[r2SCAN+rVV10] NaOH·4H2O in No. 5: mean electron mass = 0.54 electron masses
[r2SCAN] Sr2CaOsO6 in P21/c: computed least direct gap = 0.24 eV, computed band gap with spin-orbit coupling = 0.12 eV
[r2SCAN + spin-orbit coupling] AgAlO2 (silver aluminum oxide) in No. 160: valence spin splitting = 38 meV, valence spin splitting coefficient α = 0.22 eV Å, conduction spin splitting = 0.00 meV
[r2SCAN+U] hematophanite-type Pb4Fe3O8Br: electrons per atom (filled shells, O 2p) = 5.1, band centre from the valence band top (filled shells, O 2p) = -2.92 eV, electrons per atom (filled shells, Br 4p) = 5.5, band centre from the valence band top (filled shells, Br 4p) = -1.94 eV
[r2SCAN] YBi2O4At in No. 123: field gradient Vzz (O) = 6.61 ×10²¹ V/m², field gradient's asymmetry (O) = 0.77, quadrupole coupling size (O) = 4.09 MHz, highest NQR line (O) = 1.12 MHz, field gradient Vzz (At) = 34.9 ×10²¹ V/m², field gradient's asymmetry (At) = 0.00
[r2SCAN+rVV10] K2Cd2Te2Se in No. 12: electron density of states mass = 0.30 m_e, effective density of conduction states at 300 K = 4.1e+18 per cm³, distance to the next conduction band = 0.87 eV, hole mass = 0.96 m_e, hole density of states mass = 2.7 m_e, effective density of valence states at 300 K = 1.1e+20 per cm³
[r2SCAN] TiW2B2 in No. 127: states at the Fermi level = 0.19 per eV per atom
[r2SCAN] CuAg2Zn4 in No. 1: states at the Fermi level = 0.24 per eV per atom